DFT results

According to HSE06 on r²SCAN+rVV10 geometries, Sn:Hf0.5Zr0.5O2 in the non-polar Pbcn phase, 6.25% Sn on cation sites (coherent with the (111) plane of the polar phase at +2% biaxial strain, in its own most stable orientation, one SQS supercell (Hf15Zr15Sn2O64)) (remark: not checked against measurements) has an energy relative to the polar Pca21 film of 1.6 meV per formula unit.

At the PBEsol on HSE06 geometries level, a vacancy of O next to a vacancy of O in ZrSiO4 [I41/amd] (charge +1, spin 1/2, about C2v symmetry, nucleus: O with 1 Si at 1.65 Å and 2 Zr at 2.12 to 2.25 Å, 3.85 Å from the atom with the most spin, mean of 2 alike) shows an isotropic ¹⁷O hyperfine coupling a of 0.49 MHz, an axial ¹⁷O hyperfine coupling b (A∥ = a + 2b) of -1.29 MHz and a net spin on the atom (in its Voronoi cell) of 0.032 electrons.